First-principles data

PBEsol predicts that Cu2CoTi (space group P4mm) (+1.5% equibiaxial strain in (001), other strain components zero) has a mean NN distance of 2.475 Å, a minimum distance from Cu to its nearest neighbors of 2.480 Å and a longest Cu bond length in the first coordination shell of 3.083 Å.
PBEsol predicts that AlInNSb (space group Cm) (+2% equibiaxial strain in (010), other strain components zero) has a mean NN distance of 2.185 Å, a minimum distance from Al to its nearest neighbors of 1.849 Å and a longest Al bond length in the first coordination shell of 1.918 Å.